{"compound": "MgO", "space_group": "Fm-3m", "system": "Ga on Mg's site next to N on O's site, charge +1, spin 1/2, about C2v symmetry, nucleus: Mg with 5 O at 2.08 to 2.11 Å and 1 N at 2.22 Å, 2.22 Å from the atom with the most spin", "method": "DD-PBE0 on HSE06 geometries", "remark": "the isotropic part lacks core polarization", "isotropic HFCC of magnesium-25 [MHz]": 2.10, "axial component b of the ²⁵Mg hyperfine tensor (A∥ = A_iso + 2b) [MHz]": -0.19}